First-principles data

Formula, Space group, Functional, Result
Tl2UO2S2, C2/m, r2SCAN+rVV10, in-plane electron mass 5.0 m0; conduction-band density-of-states effective mass 15 m0; 300 K effective density of conduction-band states N_C 1.5e+21 cm⁻³; E_CB2 − E_CB1 0.00 eV; hole eff. mass 0.62 m0; in-plane hole effective mass 0.43 m0
Co1 Cr1 P2, Pmc21, r2SCAN meta-GGA, Fermi-level DOS projected onto Cr 3d orbitals (per eV per Cr atom) 0.65; Fermi-level DOS projected onto Co 3d orbitals (per eV per Co atom) 0.52; Fermi-level DOS projected onto P 3p orbitals (per eV per P atom) 0.094
As1 In1 La1, P4/nmm, r2SCAN+rVV10, La 5d PDOS per atom integrated over occupied states 2.0; La 4f PDOS per atom integrated over occupied states 0.2; La 4f-band center vs. E_F (occupied states) -1.96 eV; In 5s PDOS per atom integrated over occupied states 1.2; In 5s-band center vs. E_F (occupied states) -5.38 eV; In 5p PDOS per atom integrated over occupied states 1.8
NbWO5, C2/c, r2SCAN+U, Curie–Weiss temperature 0.35 K
Mg1 Np3 O12 Tl2, C2/m, r2SCAN shifted to the HSE06 gap, calculated absorption edge offset above E_g 0.07 eV; direct optical absorption onset E_onset at 10 μm⁻¹ 3.98 eV; absorption coefficient at 589 nm from direct transitions 0.00 per μm; ideal PCE at 0.5 μm absorber thickness (direct transitions only) 3.0 %
CuMgO2, I41/amd, r2SCAN+U, nearest-neighbour bond length d(Cu–O) 2.02 Å; nearest-neighbour bond length d(Mg–O) 2.02 Å
B1 H4 N1 O8 P2 Zn1, P-1, HSE06 hybrid DFT, calculated minimum direct energy gap 7.02 eV; calculated fundamental gap including spin–orbit effects 6.97 eV
Au2 Ba5 N2, C2/m, r2SCAN+rVV10, plasma energy 1.67 eV; root-mean-square Fermi velocity 3.69 ×10⁵ m/s; figure of merit ρ_0λ 68.4 ×10⁻¹⁶ Ω m²; minimum plasma frequency 1.49 eV; maximum Drude plasma frequency 1.93 eV; resistivity–mean free path product along the best axis 54.9 ×10⁻¹⁶ Ω m²
Ir3 Mn1 Rh1, Cm, r2SCAN meta-GGA, single-crystal elastic constant C46 4.5 GPa
Ca2 Ga1 Ge4 Zn3, P-4m2, r2SCAN meta-GGA, ε_1 at 633 nm 7.1; imaginary part of the dielectric function at 633 nm 25
C14H12BClN2O2, C2/m, r2SCAN+rVV10 shifted to the HSE06 gap, refractive index n (λ → ∞) 1.81; high-frequency dielectric constant ε_∞ 3.27; refractive index at 589 nm 1.87; double refraction at long wavelengths 0.464; birefringence at 589 nm 0.532; reciprocal dispersive power 19
Ce4N2SCl, P2/m, r2SCAN meta-GGA, nearest-neighbour bond length d(Ce–N) 2.54 Å; nearest-neighbour bond length d(Ce–S) 2.93 Å; nearest-neighbour bond length d(Ce–Cl) 2.96 Å